Computed values

Na3Y2AcS6 (C2/m) | r2SCAN with spin–orbit coupling | magnitude of the valence-band spin splitting: 0.00 meV | linear-in-k valence-band spin-splitting parameter: 0.00 eV Å | spin-splitting energy ΔE (CB): 0.00 meV | linear spin-splitting coefficient of the conduction band: 0.00 eV Å
monoclinic AgHfO(PO4) (C2/c, No. 15) | r2SCAN with spin–orbit coupling | magnitude of the valence-band spin splitting: 0.00 meV | linear-in-k valence-band spin-splitting parameter: 0.00 eV Å | spin-splitting energy ΔE (CB): 0.00 meV | linear spin-splitting coefficient of the conduction band: 0.00 eV Å
monoclinic BiPdScSe3 (P2_1/m, No. 11) | r2SCAN with spin–orbit coupling | magnitude of the valence-band spin splitting: 0.00 meV | linear-in-k valence-band spin-splitting parameter: 0.00 eV Å | spin-splitting energy ΔE (CB): 0.00 meV | linear spin-splitting coefficient of the conduction band: 0.00 eV Å
monoclinic NaSr2InCl8 (P2/m, No. 10) | r2SCAN with spin–orbit coupling | magnitude of the valence-band spin splitting: 0.00 meV | linear-in-k valence-band spin-splitting parameter: 0.00 eV Å | spin-splitting energy ΔE (CB): 0.00 meV | linear spin-splitting coefficient of the conduction band: 0.00 eV Å
orthorhombic Sr3TeS2 (Immm, No. 71) | r2SCAN with spin–orbit coupling | magnitude of the valence-band spin splitting: 0.00 meV | linear-in-k valence-band spin-splitting parameter: 0.00 eV Å | spin-splitting energy ΔE (CB): 0.00 meV | linear spin-splitting coefficient of the conduction band: 0.00 eV Å
CsLaZn2Br8 (R-3) | r2SCAN with spin–orbit coupling | magnitude of the valence-band spin splitting: 0.00 meV | linear-in-k valence-band spin-splitting parameter: 0.00 eV Å | spin-splitting energy ΔE (CB): 0.00 meV | linear spin-splitting coefficient of the conduction band: 0.00 eV Å
monoclinic BiGaZrO5 (C2/c, No. 15) | r2SCAN with spin–orbit coupling | magnitude of the valence-band spin splitting: 0.00 meV | linear-in-k valence-band spin-splitting parameter: 0.00 eV Å | spin-splitting energy ΔE (CB): 0.00 meV | linear spin-splitting coefficient of the conduction band: 0.00 eV Å
monoclinic InGeF5 (C2/m, No. 12) | r2SCAN with spin–orbit coupling | magnitude of the valence-band spin splitting: 0.00 meV | linear-in-k valence-band spin-splitting parameter: 0.00 eV Å | spin-splitting energy ΔE (CB): 0.00 meV | linear spin-splitting coefficient of the conduction band: 0.00 eV Å
monoclinic Na2CaPd2O6 (C2/m, No. 12) | r2SCAN with spin–orbit coupling | magnitude of the valence-band spin splitting: 0.00 meV | linear-in-k valence-band spin-splitting parameter: 0.00 eV Å | spin-splitting energy ΔE (CB): 0.00 meV | linear spin-splitting coefficient of the conduction band: 0.00 eV Å
tetragonal Sr4BiSbO (I4mm, No. 107) | r2SCAN with spin–orbit coupling | magnitude of the valence-band spin splitting: 0.00 meV | spin-splitting energy ΔE (CB): 0.00 meV
triclinic C10H13NO4 (P-1, No. 2) | r2SCAN with spin–orbit coupling | magnitude of the valence-band spin splitting: 0.00 meV | linear-in-k valence-band spin-splitting parameter: 0.00 eV Å | spin-splitting energy ΔE (CB): 0.00 meV | linear spin-splitting coefficient of the conduction band: 0.00 eV Å
rhombohedral C6H38B2MgN18 (R-3, No. 148) | r2SCAN with spin–orbit coupling | magnitude of the valence-band spin splitting: 0.00 meV | linear-in-k valence-band spin-splitting parameter: 0.00 eV Å | spin-splitting energy ΔE (CB): 0.00 meV | linear spin-splitting coefficient of the conduction band: 0.00 eV Å